Calculated properties

Sr$_{2}$Ag$_{2}$SeTeF$_{2}$ [P4mm] | r²SCAN | mean atomic volume 21 Å³ per atom
V$_{2}$WMo [Fm-3m], pressure: 6 GPa | HSE | mean atomic volume 14 Å³ per atom
Zr$_{3}$MoS$_{4}$Se$_{2}$Te$_{2}$ [P1] | rVV10 (remark: doubtful: it relaxed to a cell whose proportions differ from the given one's by over 8%) | mean atomic volume 25 Å³ per atom
SnI$_{2}$ [C2/m] | DFT-LDA | mean atomic volume 36 Å³ per atom
Hf2SnS6 [C2/m] | r2SCAN+D3(BJ) | mean atomic volume 23 Å³ per atom
Mg2Mn5STe6 [R3m] | r²SCAN (remark: not the ground state) | mean atomic volume 31 Å³ per atom
Pd9CdIn2 [P-3m1] | PET-MAD-S 1.6 (machine-learned potential) | mean atomic volume 16 Å³ per atom
Mg$_{2}$OS [Pmmn], biaxial ε$_{∥}$ = -0.8%, (001) plane | PET-OMat-S (machine-learned potential) | mean atomic volume 14 Å³ per atom
Sc4AlGa3 [Cm] | GGA-PBEsol | mean atomic volume 19 Å³ per atom
ZrAl2 [P6/mmm] | GGA-PBEsol | mean atomic volume 18 Å³ per atom
Be3MgSeTe3 [R3m], -0.8% uniaxial strain along [0001] | GGA-PBEsol | mean atomic volume 23 Å³ per atom
CsLuSSe [R3m] | MS-B86bl | mean atomic volume 30 Å³ per atom